DFT results

With LDA, we obtain for orthorhombic CrNi5 intermetallic [Cmmm, no. 65] a mean density of states in a window of roughly ±0.2 eV centred on EF of 1.413 states/eV per atom, a spin polarisation near the Fermi level of 12.81 % and a largest local magnetic moment (spin contribution) of 0.642 μ_B.
Calculations on cubic Y2AuMg intermetallic [Fm-3m, no. 225] (-1% (111) biaxial strain) with LDA yield a mean density of states in a window of roughly ±0.2 eV centred on EF of 0.886 states/eV per atom and an average Fermi velocity of 3.223 10⁵ m/s.
Calculations on orthorhombic Sn4CuLiZrHf [Pmm2, no. 25] with optB86b-vdW yield a mean density of states in a window of roughly ±0.2 eV centred on EF of 0.494 states/eV per atom.
With LDA, we obtain for hexagonal hafnium thallium carbide (Hf2TlC) [P63/mmc, no. 194] (under uniaxial strain of -3% in the [0001] direction) a mean density of states in a window of roughly ±0.2 eV centred on EF of 0.265 states/eV per atom.
Calculations on cubic TiTaFeCo intermetallic [F-43m, no. 216] with r2SCAN yield a mean density of states in a window of roughly ±0.2 eV centred on EF of 0.601 states/eV per atom, an average Fermi velocity of 3.357 10⁵ m/s, a spin polarisation near the Fermi level of 61.70 %, a modulus of rigidity (Hill average) of 85.85 GPa, an E_VRH of 223.0 GPa and a single-crystal elastic constant C11 of 307.7 GPa.
With r2SCAN+D3(BJ), we obtain for tetragonal Ba2Zn7Sn intermetallic [P-4m2, no. 115] a mean density of states in a window of roughly ±0.2 eV centred on EF of 0.581 states/eV per atom.
With TM, we obtain for MoN [P63/mmc] a mean density of states in a window of roughly ±0.2 eV centred on EF of 0.375 states/eV per atom.
With LDA, we obtain for HfTi2Cr2N5 [R3m] a mean density of states in a window of roughly ±0.2 eV centred on EF of 0.470 states/eV per atom, a spin polarisation near the Fermi level of 19.20 % and a largest local magnetic moment (spin contribution) of 2.406 μ_B.
With r2SCAN, we obtain for tetragonal silver nickel vanadium sulfide (AgNi2VS4) [P-42m, no. 111] a mean density of states in a window of roughly ±0.2 eV centred on EF of 0.551 states/eV per atom, a spin polarisation near the Fermi level of -94.59 % and a largest local magnetic moment (spin contribution) of 0.710 μ_B.
With r2SCAN, we obtain for tetragonal CeIrAl4Ga2 intermetallic [P4/mmm, no. 123] (at p = 1.5 GPa) a mean density of states in a window of roughly ±0.2 eV centred on EF of 0.685 states/eV per atom.
With HSE06, we obtain for tetragonal HfAl8 intermetallic [I4/mmm, no. 139] a mean density of states in a window of roughly ±0.2 eV centred on EF of 0.409 states/eV per atom.
With vdW-DF-cx, we obtain for HfMoS2Te2 [P-6m2] a mean density of states in a window of roughly ±0.2 eV centred on EF of 0.545 states/eV per atom.
Calculations on hexagonal scandium niobium boride (Sc2NbB6) [P6/mmm, no. 191] (sheared by +1.8% between the [11-20] and [1-100] axes) with LDA yield a mean density of states in a window of roughly ±0.2 eV centred on EF of 0.189 states/eV per atom.
Calculations on tetragonal Ti3AuIn2 intermetallic [P4/mmm, no. 123] (+3% (001) biaxial strain) with rSCAN yield a mean density of states in a window of roughly ±0.2 eV centred on EF of 0.889 states/eV per atom.
With PBEsol, we obtain for SrAuS2 [R-3m] a mean density of states in a window of roughly ±0.2 eV centred on EF of 1.133 states/eV per atom, an average Fermi velocity of 1.944 10⁵ m/s, a single-crystal elastic constant C11 of 34.58 GPa, a single-crystal elastic constant C12 of 24.55 GPa, a single-crystal elastic constant C13 of 32.18 GPa and a single-crystal elastic constant C33 of 51.54 GPa.
Calculations on tetragonal Mn4MgS4Te [I-4m2, no. 119] with PBEsol yield a mean density of states in a window of roughly ±0.2 eV centred on EF of 0.400 states/eV per atom, a spin polarisation near the Fermi level of -38.53 % and a largest local magnetic moment (spin contribution) of 4.236 μ_B.